| Crystal | Symmetry | System | Theory | Remark | Surface energy per unit area [J/m^2] |
|---|---|---|---|---|---|
| AlHfNiPd | #187 | (112̄0) facet, film thickness 4.1 Å | DFT (PBEsol) | - | 2.0 |
| ThCr2Si2-type As₂Rh₂Sr | - | (100) facet, film thickness 8.1 Å | SevenNet-0 (machine-learned potential) | - | 0.8 |
| Cr₂MoW₃ | #123 | (110) facet, film thickness 6.5 Å | DFT (r2SCAN) | - | 3.4 |
| CaGa₄NiPd₂ | #166 | (101̄0) facet, film thickness 3.6 Å | DFT (PBEsol) | - | 1.3 |
| CuMg₄Rh | #97 | (100) facet, film thickness 12.6 Å | PET-MAD-S 1.6 (machine-learned potential) | - | 1.4 |
| Ta3NbV | C2/m | (010) surface, 9.1 Å film | DFT (PBEsol) | - | 2.5 |
| C₂Hf₄N₃Zr | #12 | (100) facet, film thickness 4.7 Å | DFT (r2SCAN) | - | 3.1 |
| Cs₄O₄Ru | #87 | (001) facet, film thickness 8.8 Å | PET-OMat-S (machine-learned potential) | not the ground state | 0.2 |
| BGa₃InP₅ | #160 | (112̄0) facet, film thickness 3.8 Å | DFT (r2SCAN) | - | 0.5 |
| Ta4NbW | P4/mmm | (101) surface, 9.3 Å film | TM | doubtful: it includes the strain energy of another functional's geometry | 3.3 |
| CaNRhSi | #129 | (100) facet, film thickness 3.9 Å | GAM | doubtful: it includes the strain energy of another functional's geometry | 1.1 |
| CsTl2NbTe4 | I-42m | (001) surface, 13.5 Å film | DFT (PBEsol) | - | 0.1 |